Simulation summary

NASICON-type CsHf₂P₃O₁₂
functional: r²SCAN
main component V_zz of the EFG tensor at Cs: -11.6 ×10²¹ V/m²
Cs quadrupolar asymmetry parameter η_Q: 0.00
absolute value of the nuclear quadrupole coupling constant of cesium: 0.965 MHz
highest Cs NQR frequency: 0.207 MHz
main component V_zz of the EFG tensor at Hf: -7.71 ×10²¹ V/m²
Hf quadrupolar asymmetry parameter η_Q: 0.00

Cr₂CdSeS₃ (space group Imm2, orthorhombic)
functional: r²SCAN
Cd 4d PDOS per atom integrated over occupied states: 10
VBM-referenced center of mass of the occupied Cd 4d partial DOS: -8.22 eV
Cr 3d PDOS per atom integrated over occupied states: 4.7
VBM-referenced center of mass of the occupied Cr 3d partial DOS: -2.03 eV
Se 4p PDOS per atom integrated over occupied states: 4.8
VBM-referenced center of mass of the occupied Se 4p partial DOS: -2.47 eV

CuGeSbO₅ (space group C2/c, monoclinic)
functional: r²SCAN
magnetic moment per atom: 0.00 Bohr magnetons per atom

CoY₂Ge₂ (space group C2/m, monoclinic)
functional: r²SCAN
mean atomic volume: 19.8 Å³/atom

wurtz-kesterite FeAg₂SiS₄
functional: r2SCAN shifted to the HSE06 gap
threshold energy for direct absorption of 1 per micrometer: 2.93 eV
calculated absorption onset energy minus bandgap: 0.12 eV
threshold energy for direct absorption of 10 per micrometer: 3.30 eV
optical absorption coefficient for vertical transitions at a wavelength of 589 nm: 0.00 per μm
η_max of an ideal 0.5 μm thick solar cell (direct transitions only): 4.6 %

BeRaSiO₄ (space group Cm, monoclinic)
functional: r²SCAN
hole effective mass along the b axis: 1.1 m_0
effective hole mass along a direction tilted 11° from the normal to the b–c plane: 2.2 m_0
hole mass 11° off the c-axis: 6.1 m_0

GaZnAgSc (space group F4̄3m, cubic)
functional: r²SCAN
Sc 3d PDOS per atom integrated over occupied states: 2.2
Sc 3d-band center vs. E_F (occupied states): -2.21 eV
Ag 4d PDOS per atom integrated over occupied states: 9.8
Ag 4d-band center vs. E_F (occupied states): -5.52 eV
Zn 3d PDOS per atom integrated over occupied states: 10
Zn 3d-band center vs. E_F (occupied states): -7.90 eV

GaMnNb₆ (space group Pm3̄, cubic)
functional: r²SCAN
color coordinate L*: 83
a* (CIELAB colour): 0.00
b* value: 3
C*_ab: 3

Zn4TlP3 (space group R-3m)
functional: r²SCAN
reflectance at a wavelength of 450 nm: 47 %
reflectance at a wavelength of 550 nm: 40 %
reflectance at a wavelength of 633 nm: 38 %
reflectance at a wavelength of 650 nm: 37 %

Pt₅Ni (space group Cmmm, orthorhombic)
functional: r²SCAN
m(Ni): 1.23 μ_B

In₄Rh₂CaBa (space group Amm2, orthorhombic)
functional: r²SCAN
spectral width of the indefinite-permittivity range: 0.00 eV
average interband ε₂ between 800 and 2500 nm: 30

Sc₄YS₆ (space group Cmcm, orthorhombic)
functional: r²SCAN
volume-normalised absorption cross-section of a small spherical particle in water over 400–700 nm: 13 μm²/μm³
volume-normalised absorption cross-section of a small spherical particle in water over 700–1350 nm: 21 μm²/μm³